First-principles data

At the rev-vdW-DF2 level, the loss of one H atom from adsorbed BHCl to the Cu(111) surface, leaving BCl* and H* (remark: not checked against measurements) shows a Δ_rE for separately adsorbed species of -0.04 eV.